- orthorhombic BaPt₂Ga₅ in Immm: DFT (r2SCAN) Ba 5p orbital occupancy per atom 5.9, mean energy of the filled barium 5p states measured from the Fermi level -13.45 eV, Pt 5d orbital occupancy per atom 8.9, mean energy of the filled platinum 5d states measured from the Fermi level -4.01 eV, Ga 4s orbital occupancy per atom 1.2, mean energy of the filled gallium 4s states measured from the Fermi level -6.42 eV
- ZnMnGa4S8 in P-4: DFT (r2SCAN) Ga 4p orbital occupancy per atom 1.7, S 3p orbital occupancy per atom 4.7, band center ε_3p − E_VBM of occupied S states -2.51 eV
- MnFeTe4 in C2/m: r2SCAN+rVV10 Mn 3d orbital occupancy per atom 5.5, mean energy of the filled manganese 3d states measured from the Fermi level -3.39 eV, Fe 3d orbital occupancy per atom 6.6, mean energy of the filled iron 3d states measured from the Fermi level -3.05 eV, Te 5s orbital occupancy per atom 1.9, mean energy of the filled tellurium 5s states measured from the Fermi level -11.46 eV
- monoclinic ZrTi₄N in C2/c: DFT (r2SCAN) Zr 4d orbital occupancy per atom 3.3, mean energy of the filled zirconium 4d states measured from the Fermi level -1.42 eV, Ti 3d orbital occupancy per atom 2.8, mean energy of the filled titanium 3d states measured from the Fermi level -1.44 eV, N 2p orbital occupancy per atom 4.2, mean energy of the filled nitrogen 2p states measured from the Fermi level -5.25 eV
- triclinic C₂₂H₂₈I₄N₄O₂PtS₂ in P1̄: r2SCAN+rVV10 I 5p orbital occupancy per atom 5.1, band center ε_5p − E_VBM of occupied I states -1.69 eV
- monoclinic In₂GeI₈ in C2/m: r2SCAN+rVV10 I 5p orbital occupancy per atom 5.2, band center ε_5p − E_VBM of occupied I states -1.66 eV
- monoclinic (NH₄)₂SO₃·H₂O in P2₁/c: r2SCAN+rVV10 N 2p orbital occupancy per atom 4.3, band center ε_2p − E_VBM of occupied N states -7.50 eV, H 1s orbital occupancy per atom 0.4, band center ε_1s − E_VBM of occupied H states -7.72 eV, S 3p orbital occupancy per atom 2.1, band center ε_3p − E_VBM of occupied S states -4.83 eV
- triclinic Li₃ScTi₂S₆ in P1̄: DFT (r2SCAN) Sc 3d orbital occupancy per atom 1.7, Ti 3d orbital occupancy per atom 2.7, band center ε_3d − E_VBM of occupied Ti states -2.93 eV, S 3p orbital occupancy per atom 4.9, band center ε_3p − E_VBM of occupied S states -3.78 eV
- tetragonal Mg₆ZnCrO₈ in P4/mmm: r2SCAN+U Zn 3d orbital occupancy per atom 9.9, mean energy of the filled zinc 3d states measured from the Fermi level -8.80 eV, Cr 3d orbital occupancy per atom 4.5, mean energy of the filled chromium 3d states measured from the Fermi level -3.51 eV, O 2p orbital occupancy per atom 5.4, mean energy of the filled oxygen 2p states measured from the Fermi level -6.86 eV
- monoclinic CoCrTe₄ in P2/m: r2SCAN+rVV10 Co 3d orbital occupancy per atom 8.0, mean energy of the filled cobalt 3d states measured from the Fermi level -1.60 eV, Cr 3d orbital occupancy per atom 5.0, mean energy of the filled chromium 3d states measured from the Fermi level -1.94 eV, Te 5s orbital occupancy per atom 1.9, mean energy of the filled tellurium 5s states measured from the Fermi level -11.24 eV
- tetragonal Ag₂Ga₂Bi in I4/mmm: DFT (r2SCAN) Ag 4d orbital occupancy per atom 9.7, mean energy of the filled silver 4d states measured from the Fermi level -5.31 eV, Ga 4s orbital occupancy per atom 1.3, mean energy of the filled gallium 4s states measured from the Fermi level -6.07 eV, Ga 4p orbital occupancy per atom 2.1, mean energy of the filled gallium 4p states measured from the Fermi level -3.83 eV
- triclinic C₁₅H₁₄Cl₂N₂O₂ in P1̄: r2SCAN+rVV10 N 2p orbital occupancy per atom 3.7, band center ε_2p − E_VBM of occupied N states -4.70 eV, Cl 3p orbital occupancy per atom 5.1, band center ε_3p − E_VBM of occupied Cl states -3.48 eV